First-principles data

The (100) surface plane of Ag2GaBS4 [I-4, #82] (t_film = 8.2 Å) was studied in DFT (PBEsol), where its ionisation energy equals 5.66 eV.
The (010) surface of LaCoN3 [C2/m] (8.0 Å film) was studied in hybrid DFT (HSE06), where its ionisation energy equals 3.31 eV.